Simulation summary

Q: What does HSEsol+SOC give for the (110) surface of Ta<sub>2</sub>Co<sub>2</sub>AlSb (I-42d) (4.1 Å thick layer) (remark: doubtful: it includes the strain energy of another functional's geometry)?
A: The surface formation energy is 2.55 J m⁻².

Q: What does r2SCAN meta-GGA give for Cd<sub>6</sub>SO<sub>5</sub> (R3)?
A: The volume per atom is 17.6 Å3/atom.

Q: What does r2SCAN+D3(BJ)-ATM give for the (100) surface of ScSeS (P2<sub>1</sub>) (14.7 Å thick layer) (remark: doubtful: it includes the strain energy of another functional's geometry)?
A: The surface formation energy is 0.74 J m⁻².

Task: estimate the DFT (PBEsol) result for neutral cobalt on the silver site (next to 6 Ag, 3 Co and 3 Cu) in Co<sub>2</sub>Ag<sub>2</sub>Cu (R3m) (35-atom supercell, referenced to the pure elements).
Answer: formation energy 0.02 eV

Q: What does HSE06 hybrid DFT give for the (110) surface of RhSn<sub>4</sub> (I4<sub>1</sub>/acd) (8.9 Å thick layer)?
A: The mean density of states in a window of roughly ±0.2 eV centred on E<sub>F</sub> is 0.301 states/eV per atom.

Q: What does r2SCAN+rVV10 give for a neutral hafnium vacancy (site 1 of 3) in Hf<sub>2</sub>TiN<sub>2</sub>O<sub>3</sub> (Amm2) (48-atom supercell, referenced to the pure elements)?
A: The formation energy is 13.43 eV.

Task: estimate the N12 result for a neutral oxygen interstitial in Ba<sub>2</sub>ScFeO<sub>6</sub> (Fm-3m) (40-atom supercell) (remark: not the ground state).
Answer: total spin moment per cell 12 μB and largest atomic spin magnetic moment 2.084 μB

Q: What does HSE06 hybrid DFT give for arsenic at the sulfur position (next to 2 Mo and 1 W) in WMo<sub>3</sub>S<sub>4</sub>Se<sub>4</sub> (Imm2) (25% As doping)?
A: The computed widest gap in the density of states around E<sub>F</sub> is 0.701 eV and the computed HOMO-LUMO gap is 0.000 eV.

Task: estimate the r2SCAN meta-GGA result for a neutral Zn interstitial in Ca5MgZn2 (Fmmm) (32-atom cell).
Answer: maximum host-atom displacement 0.634 Å

Task: estimate the DFT-LDA result for the (100) surface of PtPd8Zn2 (C2/m) (20.1 Å film).
Answer: mean density of states in a window of roughly ±0.2 eV centred on E<sub>F</sub> 1.177 states/eV per atom

Q: What does WC give for the (10-10) surface of NbAu2 (P6/mmm) (8.0 Å film)?
A: The mean density of states in a window of roughly ±0.2 eV centred on E<sub>F</sub> is 0.930 states/eV per atom.

Task: estimate the r2SCAN+rVV10 result for In<sub>4</sub>Al<sub>4</sub>Se<sub>7</sub>S (Pm).
Answer: direction-averaged hole mass m<sub>h</sub> (harmonic mean) 0.809 mₑ and E<sub>mix</sub> (ref. InAlS<sub>2</sub> and InAlSe<sub>2</sub>, both Pnma) -1.977 meV/atom

Q: What does HSE06 hybrid DFT give for the (010) surface of LuSeO3F (P21/m) (6.9 Å film)?
A: The IP is 7.56 eV.

Task: estimate the DFT (PBEsol) result for the (110) surface of Sn<sub>4</sub>SeTe<sub>3</sub> (P2/c) (11.1 Å thick layer).
Answer: surface formation energy 0.30 J m⁻²

Q: What does r2SCAN meta-GGA give for copper at the nickel position in NiAl<sub>3</sub> (Pmmm) (1 in every 8 substituted) (remark: doubtful)?
A: The substitutional energy is 0.82 eV.

Q: What does N12-SX give for a neutral silver vacancy in Mg<sub>6</sub>Ag<sub>2</sub>Ga (P-3m1) (36-atom supercell)?
A: The mean density of states in a window of roughly ±0.4 eV centred on E<sub>F</sub> is 0.248 states/eV per atom.